Calculated properties

At the transition-state theory on optB88-vdW//r2SCAN+rVV10 level, tetrakis(dimethylamido)hafnium adsorbed on a full inhibitor layer of pyridine (bound by pyridine → pyridine*; 2.5 per nm²) on Ru (0001), bare (1.57 nm² slab cell, gas phase at 10 Pa) (remark: not checked against measurements; with estimated vibrations) shows a log10 of the equilibrium fractional coverage by the intact molecule, ignoring reactions (250 °C) of -5.9.
At the transition-state theory on HSE06-D3(BJ)//r2SCAN+rVV10 level, tetrakis(dimethylamido)hafnium adsorbed on a full inhibitor layer of methanesulfonic acid (bound by MeSO3H + NH2* → CH3SO3* + NH3; 3.4 per nm²), less one molecule per cell, on amorphous Si3N4 film surface with NH2 and NH site densities of 4.3 and 4.3 nm⁻², respectively (1.16 nm² slab cell, gas phase at 10 Pa) (remark: not checked against measurements; one patch of a glass that a learned potential made; the slab has a lower form; with estimated vibrations) shows a log10 of the equilibrium fractional coverage by the intact molecule, ignoring reactions (250 °C) of -11.4.
At the transition-state theory on rev-vdW-DF2//r2SCAN+rVV10 level, tetrakis(dimethylamido)hafnium adsorbed on a full inhibitor layer of benzotriazole (bound by benzotriazole → C6H5N3*; 2.0 per nm²), less one molecule per cell, on W (110), bare (1.48 nm² slab cell, gas phase at 10 Pa) (remark: not checked against measurements; with estimated vibrations) shows a log10 of the equilibrium fractional coverage by the intact molecule, ignoring reactions (250 °C) of -1.3.
According to transition-state theory on optB88-vdW//r2SCAN+rVV10, bis(cyclopentadienyl)ruthenium adsorbed on AlN(0001) with 3/4 ML NH2 and 1/4 ML NH3 on the top-layer Al atoms (1.00 nm² slab cell, gas phase at 10 Pa) (remark: not checked against measurements; the polar slab has an unscreened field) has a log10 of the equilibrium fractional coverage by the intact molecule, ignoring reactions (250 °C) of -6.9.
According to transition-state theory on rev-vdW-DF2//r2SCAN+rVV10, Si2Cl6 adsorbed on a full inhibitor layer of (dimethylamino)trimethylsilane (bound by SiMe3(NMe2) + H* → SiC3H9* + C2H7N; 2.8 per nm²), less one molecule per cell, on a-SiO2 with an OH site density of 4.1 sites/nm² (1.45 nm² slab cell, gas phase at 10 Pa) (remark: not checked against measurements; one patch of a glass that a learned potential made; the slab has a lower form; with estimated vibrations) has a log10 of the equilibrium fractional coverage by the intact molecule, ignoring reactions (400 °C) of -10.1.
At the transition-state theory on r2SCAN+rVV10 level, MoOCl4 adsorbed on a full inhibitor layer of pyridine (bound by pyridine → C5H4N* + ½ H2; 4.6 per nm²) on Mo (110), bare (1.54 nm² slab cell, gas phase at 10 Pa) (remark: not checked against measurements; each molecule is taken to wait as the bound ion; the adsorbed precursor is ionized, so this holds only at about one per cell; with estimated vibrations) shows a log10 of the equilibrium fractional coverage by the intact molecule, ignoring reactions (400 °C) of 0.0.
According to transition-state theory on optB88-vdW//r2SCAN+rVV10, dichlorobis(cyclopentadienyl)hafnium adsorbed on pristine TiN(100) (1.16 nm² slab cell, gas phase at 10 Pa) (remark: not checked against measurements) has a log10 of the equilibrium fractional coverage by the intact molecule, ignoring reactions (250 °C) of -2.0.
According to transition-state theory on rev-vdW-DF2//r2SCAN+rVV10, tetrakis(dimethylamido)hafnium adsorbed on a full inhibitor layer of acetylacetone (enol) (bound by Hacac → C5H7O2* + ½ H2; 2.7 per nm²) on Cu (111), bare (1.48 nm² slab cell, gas phase at 10 Pa) (remark: not checked against measurements; includes a rearrangement of the surface; the inhibitors move aside, over an unknown barrier; with estimated vibrations) has a log10 of the equilibrium fractional coverage by the intact molecule, ignoring reactions (250 °C) of -8.1.
At the transition-state theory on optB88-vdW//r2SCAN+rVV10 level, bis(tert-butylimido)bis(dimethylamido)molybdenum adsorbed on a full inhibitor layer of aniline (bound by aniline + OH* → C6H6N* + H2O; 4.5 per nm²), less one molecule per cell, on a-Al2O3 with an OH site density of 7.2 sites/nm² (1.11 nm² slab cell, gas phase at 10 Pa) (remark: not checked against measurements; crowded by its periodic images; one patch of a glass that a learned potential made; the slab has a lower form; with estimated vibrations) shows a log10 of the equilibrium fractional coverage by the intact molecule, ignoring reactions (250 °C) of -5.7.
At the transition-state theory on optB88-vdW//r2SCAN+rVV10 level, bis(ethylcyclopentadienyl)ruthenium adsorbed on a full inhibitor layer of trimethoxy(propyl)silane (bound by Si(nPr)(OMe)3 + H* → SiC5H13O2* + CH4O; 2.0 per nm²), less one molecule per cell, on amorphous WO3 with 4.1 OH/nm² (model of the native oxide on W) (1.46 nm² slab cell, gas phase at 10 Pa) (remark: not checked against measurements; one patch of a glass that a learned potential made; with estimated vibrations) shows a log10 of the equilibrium fractional coverage by the intact molecule, ignoring reactions (250 °C) of -1.8.
According to transition-state theory on rev-vdW-DF2//r2SCAN+rVV10, tetrakis(dimethylamido)hafnium adsorbed on a full inhibitor layer of bis(dimethylamino)dimethylsilane (bound by SiMe2(NMe2)2 → SiC6H17N2* + ½ H2; 1.2 per nm²) on Pt (111), bare (1.67 nm² slab cell, gas phase at 10 Pa) (remark: not checked against measurements; with estimated vibrations) has a log10 of the equilibrium fractional coverage by the intact molecule, ignoring reactions (250 °C) of -9.4.
According to transition-state theory on ωB97M-V//r2SCAN+rVV10, trimethoxy(propyl)silane adsorbed on a-HfO2 with an OH site density of 6.7 sites/nm² (1.19 nm² slab cell, gas phase at 10 Pa) (remark: not checked against measurements; one patch of a glass that a learned potential made) has a log10 of the equilibrium fractional coverage by the intact molecule, ignoring reactions (250 °C) of -1.5.
According to transition-state theory on r2SCAN+rVV10, MoCl5 adsorbed on a full inhibitor layer of bis(dimethylamino)dimethylsilane (bound by SiMe2(NMe2)2 + H* → SiC4H12N* + C2H7N; 3.1 per nm²), less one molecule per cell, on amorphous Ta2O5 with 4.7 OH per nm² (1.27 nm² cell, gas at 10 Pa) (remark: not checked against measurements; one patch of a glass that a learned potential made; the adsorbed precursor is ionized, so this holds only at about one per cell; the slab has a lower form; with estimated vibrations) has a log10 of the equilibrium fractional coverage by the intact molecule, ignoring reactions (400 °C) of -6.0.
According to transition-state theory on HSE06-D3(BJ)//r2SCAN+rVV10, bis(cyclopentadienyl)dimethylhafnium adsorbed on amorphous TiO2 with 4.1 OH per nm² (1.46 nm² cell, gas at 10 Pa) (remark: not checked against measurements; one patch of a glass that a learned potential made) has a log10 of the equilibrium fractional coverage by the intact molecule, ignoring reactions (250 °C) of -2.0.
At the transition-state theory on rev-vdW-DF2//r2SCAN+rVV10 level, MoO2Br2 adsorbed on Cu2O(100) with 5.6×10¹⁴ cm⁻² bridging OH (copper native oxide model) (1.43 nm² slab cell, gas phase at 10 Pa) (remark: not checked against measurements; an electron probably moves on adsorption; its electronic state is in doubt) shows a log10 of the equilibrium fractional coverage by the intact molecule, ignoring reactions (250 °C) of -5.9.
According to transition-state theory on optB88-vdW//r2SCAN+rVV10, MoO2Cl2 adsorbed on a full inhibitor layer of aniline (bound by aniline + OH* → C6H6N* + H2O; 4.3 per nm²) on amorphous InGaZnO4 with 6.9 OH per nm² (1.16 nm² cell, gas at 10 Pa) (remark: not checked against measurements; one patch of a glass that a learned potential made; the slab has a lower form; with estimated vibrations) has a log10 of the equilibrium fractional coverage by the intact molecule, ignoring reactions (400 °C) of -7.9.